hexagonal Na$_2$TeO in P$\bar{6}$m2, #187 (under 5 GPa pressure) was studied in DFT (PBE), where its volume per atom equals 19 Å^3/atom. Measurements on unstrained InP (F-43m) find a hole mass of 0.64 m_e (weighted average). Within DFT (r2SCAN), zinc-blende InP (+1.5% [110] uniaxial strain) is found to have a hole conductivity effective mass (directional harmonic mean) of 0.162 m₀, a strain energy per atom of 1.629 meV per atom and a uniaxial stress (tension positive) of 1.366 GPa. Experiment gives HGaO2 (orthorhombic, Pnma) a density of 5.2 g/cm³. beta-HGaO$_2$ was studied in DFT (r2SCAN), where its unit-cell parameter a equals 2.958 angstrom, its unit-cell edge length b equals 4.346 angstrom, its c lattice constant equals 4.905 angstrom, its crystal density equals 5.411 g/cc and its ⟨d$_{NN}$⟩ equals 1.381 angstrom. Within DFT (PBEsol), ScInSi2O7 in C2 (-1% biaxial strain in the (010) plane) is found to have a longest Si bond length in the first coordination shell of 1.645 angstrom and an ε$_⊥$ (normal to the (010) plane) of 1.146 %. hexagonal HfSiC$_2$ in P6$_3$mc, #186 was studied in DFT (PBE) (remark: without LO-TO splitting), where its top zone-centre optical mode equals 799 cm⁻¹. trigonal SbBAs$_2$ in P$\bar{3}$m1, #164 was studied in rev-vdW-DF2 (remark: without LO-TO splitting), where its top zone-centre optical mode equals 775 cm⁻¹. trigonal InAlSbAs in P3m1, #156 was studied in PBE0, where its calculated energy band gap equals 0.8 eV. Within r2SCAN+D3(BJ), orthorhombic BPS$_4$ in I222, #23 (+3.6% biaxial (001) strain at constant perpendicular cell length) (remark: doubtful) is found to have a strain energy per atom of 15.96 meV per atom. Within PBE+D3(BJ), rhombohedral KLiO$_8$Cl$_2$ in R$\bar{3}$m, #166 (under 5 GPa pressure) is found to have a volume per atom of 12 Å^3/atom. Within PET-OMat-S (machine-learned potential), rhombohedral HfTi$_2$V$_2$N$_5$ in R$\bar{3}$m, #166 (+0.8% [0001] uniaxial strain) is found to have a volume per atom of 10 Å^3/atom. rhombohedral NiO in R$\bar{3}$m, #166 was studied in DFT (PBE), where its CBM effective mass equals 0.94 m₀. Within DFT (LDA), trigonal ordered ZrS$_{1.5}$Se$_{0.5}$ in P3m1, #156 is found to have a ΔH$_f$ of -1.7 eV per atom. NiCuAl6 in P-6m2 (at 3 GPa) was studied in DFT (LDA), where its unit-cell parameter a equals 4.180 angstrom, its c lattice constant equals 7.465 angstrom, its crystal density equals 4.176 g/cc, its ⟨d$_{NN}$⟩ equals 2.418 angstrom, its shortest Ni nearest-neighbour distance equals 2.406 angstrom and its longest Ni bond length in the first coordination shell equals 2.737 angstrom. thortveitite-type In2Ge2O7 in C2/m (at 3 GPa) was studied in DFT (r2SCAN), where its longest In bond length in the first coordination shell equals 2.217 angstrom and its volume change equals -2.015 %. hexagonal ZnSe (+2.4% biaxial (10$\bar{1}$0) strain at constant perpendicular cell length) was studied in DFT (PBE), where its strain energy per atom equals 10.20 meV per atom and its avg. in-plane stress (+ = tension) equals 2.886 GPa. Within PET-MAD-S 1.6 (machine-learned potential), monoclinic AuGaS$_3$ in Cc, #9 is found to have a VRH shear modulus G of 19.39 GPa, an isotropic Young's modulus in the Voigt–Reuss–Hill (VRH) scheme of 50.05 GPa, a Voigt-Reuss-Hill Poisson ratio ν$_{VRH}$ of 0.291, a v$_L$ (polycrystal) of 3.366 km/s, a S-wave velocity of the polycrystalline material of 1.828 km/s and a θ$_D$ from elastic constants of 220.9 K. Within r2SCAN+D3(BJ)-ATM, Hg4Se3Te in P3m1 is found to have a volume per atom of 31 Å^3/atom. triclinic NiZnO$_2$ in P1, #1 was studied in CHGNet 0.3.0 (machine-learned potential) (remark: doubtful: it relaxed to a cell whose proportions differ from the given one's by over 8%), where its bulk elastic modulus equals 103 GPa. cubic ordered Al$_{0.25}$Ga$_{0.75}$P in P$\bar{4}$3m, #215 (under biaxial strain of +2.4% in the (001) plane) was studied in DFT (PBEsol), where its volume per atom equals 21 Å^3/atom. Within MACE-MPA-0 (machine-learned potential), orthorhombic NaCoCl$_3$ in Cmcm, #63 is found to have a ΔH$_f$ of -1.1 eV per atom. orthorhombic NbMo$_3$S$_8$ in Pmm2, #25 (under biaxial strain of -1.2% in the (010) plane) was studied in PBE+D3(BJ), where its volume per atom equals 17 Å^3/atom. Within SCAN, tetragonal PbSi$_2$Ge$_3$ in I$\bar{4}$m2, #119 (remark: doubtful: it includes the strain energy of another functional's geometry) is found to have a ΔH$_f$ of 0.2 eV per atom. Within MACE-MPA-0 (machine-learned potential), tetragonal La$_2$NiZnSb$_4$ in P$\bar{4}$m2, #115 (under 4 GPa pressure) is found to have a volume per atom of 24 Å^3/atom. Within DFT (PBE), cubic BaCaHf$_2$O$_6$ in Fm$\bar{3}$m, #225 is found to have a hole conductivity effective mass (directional harmonic mean) of 1.265 m₀.